crystal, symmetry, case, functional, N(E) within ~0.4 eV of EF [states/eV per atom], strain energy Es [meV per atom], uniaxial stress (tension positive) [GPa]
Hf3ZrTi2Au3Cu3, Cmm2, -1.2% uniaxial strain along [001], hybrid DFT (HSE06), 0.418, 1.040, -1.603